MgZrIn [P4/nmm] by HSE06 -> calculated band-gap energy 0.00 eV
ThBi [Pm-3m] by r2SCAN+SOC -> calculated band-gap energy 0.00 eV